First-principles data

| Formula | Symmetry | Method | Result |
|---|---|---|---|
| TaNi<sub>2</sub>Nd<sub>3</sub>O<sub>9</sub> | P2<sub>1</sub>/c | Boltzmann equation in r2SCAN+U | proportion of κ<sub>lat</sub> due to intermode phonon tunnelling at 300 K (Boltzmann transport, r²SCAN+U) 20.81 %; mean phonon Γ/ω (r2SCAN+U, 300 K) 2.6 % |
| Cu<sub>2</sub>SrO<sub>3</sub> | Cmmm | Boltzmann equation in r2SCAN+U | proportion of κ<sub>lat</sub> due to intermode phonon tunnelling at 300 K (Boltzmann transport, r²SCAN+U) 3.54 %; mean relative phonon linewidth at 300 K (BTE, r2SCAN+U) 2.25 % |
| NiCu<sub>2</sub>O<sub>2</sub> | C2/c | Boltzmann equation in r2SCAN+U | proportion of κ<sub>lat</sub> due to intermode phonon tunnelling at 300 K (Boltzmann transport, r²SCAN+U) 3.84 %; mean phonon Γ/ω (r2SCAN+U, 300 K) 1.7 % |
| MoScO<sub>2</sub> | C2/c | Boltzmann equation in r2SCAN+U | proportion of κ<sub>lat</sub> due to intermode phonon tunnelling at 300 K (Boltzmann transport, r²SCAN+U) 1.00 %; mean phonon Γ/ω (r2SCAN+U, 300 K) 1.0 % |